Calculated properties

[mBEEF] orthorhombic WB: density of states within about 0.2 eV of the Fermi energy = 0.379 states/eV per atom, average Fermi velocity = 6.910 10⁵ m/s